Calculated properties

Task: estimate the PBEsol result for ordered Sn$_{0.5}$Ge$_{0.5}$Te(11$\bar{2}$0) surface (space group #160) (d$_{slab}$ = 6.4 Å).
Answer: specific surface energy 0.42 J/m²

Task: estimate the PBE result for the (0001) face of cobalt aluminum silicide Co$_2$AlSi$_2$ (space group #164) (d$_{slab}$ = 18.5 Å).
Answer: specific surface energy 1.60 J/m²